CuCl (110), reaction Cu(tfac)* → Cu vacancy + Cu(tfac)(g) (tfac = trifluoroacetylacetonate) at a top Cu atom (originally bonded to 3 Cl), periodic surface cell, 1.60 nm² in area by HSE06-D3(BJ)//r2SCAN+rVV10 (remark: not checked against measurements; the whole slab distorted, so it may not be the real surface) => desorption energy of the etch product 2.26 eV
Hf0.5Zr0.5O2 in the polar orthorhombic Pca2_1 structure with Gd replacing 6.25% and Ge replacing 3.12% of the cations, charge-balanced by vacancies on 1.56% of the O sites, unstressed, one Zr15Hf14Gd2GeO63 special quasi-random structure, single-domain, long axis labelled 1, positive 3 along the polarization relative to the fluorite parent phase by PBEsol (remark: not checked against measurements; functionals disagree widely) => piezoelectric constant d33 -1.8 pm/V, piezoelectric constant d33,f of a clamped film (along c) -3.31 pm/V
hydroxylated monoclinic HfO2(-111), with 2.3 terminal OH and 2.3 bridging OH per nm², Cl atom (bonded to Sn, and to Hf of the surface; Cl-Sn 2.57 Å, Cl-surface Hf 2.64 Å) of intact adsorbed SnCl4, coverage 0.76 per nm² by HSE06 ΔSCF on r2SCAN+rVV10 geometries (remark: not checked against measurements; a bond of the surface opens) => core-level Cl 2p3/2 binding-energy shift (relative to Cl bonded to Sn in gaseous SnCl4) -2.25 eV
gallium zinc oxide (amorphous, 1 Ga per 1 Zn), Ga atom (bonded to 5 O; 3.96 Å from the defect) at an O vacancy (charge 0; the missing O was bonded to 4 Zn; nearest metals Zn at 1.8 Å, Zn at 1.8 Å, Zn at 1.9 Å, Zn at 3.0 Å and Ga at 3.3 Å) by HSE06 on r2SCAN geometries (remark: such values missed their lab check; a learned potential made the glass) => quadrupole coupling C_Q of ⁷¹Ga 25.6 MHz
gas-phase ligand exchange Rh(Me-amd)(CO)2 + SiH3N(CH3)2 → Rh(N(CH3)2)(CO)2 + SiH3N(C(CH3)(NCH3))(CH3), Me-amd: N,N'-dimethylacetamidinate by ωB97M-V//ωB97X-D3(BJ) => Eckart tunneling factor at the highest transition state (100 °C) 1, Eckart tunneling factor at the highest transition state (200 °C) 1, Eckart tunneling factor at the highest transition state (300 °C) 1, Eckart tunneling factor at the highest transition state (400 °C) 1
wurtzite AlN (P63mc), Li on Al's site next to Mg on Al's site, in its lowest form at each charge by DD-r2SCAN (remark: not checked against measurements) => relaxation volume (charge -1, Fermi level at the valence band top) 9.1 Å³, relaxation volume (charge -1, Fermi level at the conduction band bottom) 2.1 Å³, slope of the formation energy with tensile biaxial strain in the (001) plane (charge -1, Fermi level at the valence band top) -351 meV/%, slope of the formation energy with tensile strain under uniaxial stress along [100] (charge -1, Fermi level at the valence band top, minimum over orientations) -147 meV/%, slope of the formation energy with tensile strain under uniaxial stress along [100] (charge -1, Fermi level at the valence band top, maximum over orientations) -113 meV/%
clean (110) surface of molybdenum, band of the bend of CH bonded to two C and two Mo (mixed with the C-C stretch of CH bonded to two C and two Mo; the 3rd highest in wavenumber of 7 such; 2 modes per cell) at the reacting site after the step RuCp2 → Ru(C5H5)* + C5H5*, computational cell 1.1 nm² in area by r2SCAN+rVV10 (remark: such values missed their lab check in r2SCAN+rVV10; the product may have lower forms) => harmonic wavenumber (intensity-weighted mean) 1236 cm-1, harmonic wavenumber with D in place of H 1069 cm-1
wurtzite gallium nitride, complex of a vacant N site and In incorporated on the Ga sublattice, charge +2, spin 1/2, about Cs symmetry, nucleus: Ga with 3 N at 1.88 Å, 3.38 Å from the atom with the most spin by PBEsol on HSE06 geometries => quadrupole coupling eQVzz/h of ⁶⁹Ga 93.1 MHz, net spin on the atom (in its Voronoi cell) 0.079 electrons
elementary step CH3CH2CH2* → CH3CH2CH* + H* on the Al/Cu-terminated θ-CuAl2(101) surface by harmonic transition-state theory on optB88-vdW//rev-vdW-DF2 (remark: the same calculation in rev-vdW-DF2 missed its lab check on barriers) => log10 of the forward rate constant in s⁻¹ (200 °C) -0.3, log10 of the forward rate constant in s⁻¹ (300 °C) 2.0, log10 of the forward rate constant in s⁻¹ (400 °C) 3.6, log10 of the backward rate constant in s⁻¹ (300 °C, per site at unit coverages) 6.5
rhombohedral lithium niobate (No. 161), Sn incorporated on the Nb sublattice, atoms exchanged with reservoirs of the pure elements by HSE06 (remark: a hybrid suits this metal reservoir poorly; not checked against measurements) => formation energy with Fermi level at valence band top (charge +2) 3.91 eV, formation energy with Fermi level at valence band top (charge +1) 5.13 eV
TiAl3 (I4/mmm), Ar trapped at a vacancy of Ti, Ar next to 12 Al by r2SCAN (remark: not checked against measurements; the lowest interstitial has a host atom off its site, which may take a high barrier to reach; in the undisturbed crystal it would dissolve less, bind to vacancies much more strongly and perhaps move faster) => binding energy of interstitial Ar to the vacancy (positive if they attract, without zero-point energy) 3.38 eV, binding energy of interstitial Ar to the vacancy (positive if they attract, with zero-point energy) 3.37 eV
first transition state in the wet etching of WO3 by F⁻(aq), modeled as W-O bond breaking in the WO2(OH)-OWO2OH cluster, 2 further explicit waters, etchant at 1 mol/L, a path on which the metal first binds the new group; at this point: W-F forms by B3LYP-D4/C-PCM => W-O distance (bond to the leaving group) 1.850 Å, magnitude of the imaginary frequency 104 cm-1, W-F distance (forming bond) 2.851 Å, angle between the forming bond and the bond to the leaving group 79 degrees
quartz (silica) (No. 154), complex of the K interstitial and Ge incorporated on the Si sublattice, charge 0, spin 1/2, about C1 symmetry, nucleus: Si with 4 O at 1.60 to 1.65 Å, 3.3 Å from the atom with the most spin by r2SCAN on HSE06 geometries (remark: this charge is never the stable one) => net spin on the atom (in its Voronoi cell) 0.004 electrons
amorphous InGaZnO_x (In/Ga/Zn molar ratio 2/3/1), O atom (neighbours Ga at 1.84 Å (which has 4 O), Zn at 1.90 Å (4 O), In at 2.05 Å (3 O); 2.58 Å from the defect) at an O vacancy holding one H (charge -1; as H on metal; the missing O was bonded to 3 In; nearest metals In at 1.8 Å, In at 2.3 Å, In at 2.5 Å, Zn at 2.9 Å and Ga at 3.0 Å) by LAK on r2SCAN geometries (remark: such values missed their lab check; a learned potential made the glass; metals trap two of the electrons, and in HSE06 such forms are almost never as stable as charge +1) => quadrupole coupling C_Q of ¹⁷O 4.20 MHz, field-gradient asymmetry η 0.49
As vacancy close to the GaAs(110)/HfO2 interface, IF 1, upper (110) GaAs face against HfO2, depth 3.1 Å in GaAs, NN: 4 Ga by HISS (remark: one site in one model; the defect moves or rebonds away from this site; not converged with the cell's size; the same calculation in HSE06 missed its lab check) => effective correlation energy U (charge -2) -0.66 eV
In on Ta's site in amorphous TaC, mean over sites by RPBE on r2SCAN geometries (remark: not checked against measurements; a learned potential made the glass; some hops differ from the host atom's; sites were chosen for an easy hop of the host's atom) => binding energy to a neighbouring Ta vacancy (positive if they attract) 0.69 eV